DFT results

compound; space group; system; functional; remark; result; lab value
Cu3AuIn4Te8; P1; -; r2SCAN+rVV10; -; bulk modulus B 52 GPa; -
schafarzikite-type NiSb2O4; -; -; r2SCAN+U; -; "elongation of the Wulff shape 2.14; flatness of the Wulff polyhedron 1; Wulff area fraction of the main facet family 66 %; weighted surface energy of the Wulff shape 0.45 J m-2; formation energy ΔE_f for a 5 nm crystallite -1.388 eV/atom; Wulff shape sphericity Ψ 0.83"; -
Al2Si2O7; C2/c; -; DD-r2SCANH; -; energy by which the lowest direct gap exceeds the band gap with the DD-r2SCANH functional 0.00 eV; -
SrRh2Sb2; P4/nmm; -; r2SCAN+rVV10; the magnetic order is undecided; "maximum local magnetic moment 0.31 μB; J_s 0.00 T; magnitude of the spin polarization at the Fermi level 0.00 %; energy change from FM to the most stable non-FM ordering -1 meV per magnetic atom"; -
PdSc7Hf16N16; Fmmm; no spin; r2SCAN; -; "density ρ 10.36 g/cm3; E_coh 6.77 eV/atom; Fermi-level density of states 0.41 per eV per atom"; -
Ta2Rh5Ge; Pbam; -; r2SCAN; -; "density ρ 13.48 g/cm3; decomposition energy (negative if stable) 13 meV/atom; E_coh 6.49 eV/atom; Fermi-level density of states 0.66 per eV per atom"; -
BaLaCuTe3; Pnma; -; r2SCAN+rVV10; -; "density ρ 5.98 g/cm3; decomposition energy (negative if stable) -3 meV/atom; E_coh 4.52 eV/atom"; -
copper zinc silicon selenide; Pmn2_1; -; r2SCAN+rVV10; -; "density ρ 5.34 g/cm3; decomposition energy (negative if stable) 2 meV/atom; E_coh 3.67 eV/atom"; density = 5.22 g/cm³ (orthorhombic)